Calculated properties

a thermal MoCl4–SiH2I2 ALD cycle for MoSi2 on the Mo/Si-terminated (110) face of tetragonal MoSi2 (doses: 10 Pa for 2 s then 100 Pa for 10 s, with 5 s purges) was studied in a mean-field microkinetic model on RPBE//rev-vdW-DF2 (worse than guessing on published processes) (remark: this model missed its lab check; some by-products' volatility is assumed; self-limited growth; the amount may depend on the film's assumed reach), where its net Mo atom uptake per ALD cycle at 300 °C equals 12 atoms/nm², its net Si atom uptake per ALD cycle at 300 °C equals 24 atoms/nm², its net Mo atom uptake per ALD cycle at 400 °C equals 13 atoms/nm² and its net Si atom uptake per ALD cycle at 400 °C equals 27 atoms/nm². Within a mean-field microkinetic model on optB88-vdW//rev-vdW-DF2 (worse than guessing on published processes), Mo thermal ALD process MoCl4/O2/H2 on Mo(111) (doses: 10 Pa for 2 s then 100 Pa for 10 s then 100 Pa for 10 s, with 5 s purges) (remark: this model missed its lab check; saturation is unsure, as dense layers rebuild the surface; etching; that may be false, as this functional puts deposition too far uphill) is found to have a net Mo atom uptake per ALD cycle at 400 °C of -4.4 atoms/nm². Within a mean-field microkinetic model on rev-vdW-DF2 (worse than guessing on published processes), thermal ALD of Mo5Si3 on its own Si-terminated (110) face with the molybdenum precursor Mo(N(CH3)2)4 followed by the co-reactants SiH4 and then H2 (doses: 10 Pa for 2 s then 100 Pa for 10 s then 100 Pa for 10 s, with 5 s purges) (remark: this model missed its lab check; growth from the precursor alone may be false; the model has no sink for the precursor's carbon, so any that stays limits growth; self-limited growth, off the film's composition, with solid SiC favoured; the precursor alone deposits more if its residues can form a compound; growth that counts as self-limited may still rise with the dose) is found to have a net Mo atom uptake per ALD cycle at 300 °C of 0.91 atoms/nm², a net Si atom uptake per ALD cycle at 300 °C of 1.8 atoms/nm², a net Mo atom uptake per ALD cycle at 400 °C of 6.2 atoms/nm² and a net Si atom uptake per ALD cycle at 400 °C of 12 atoms/nm².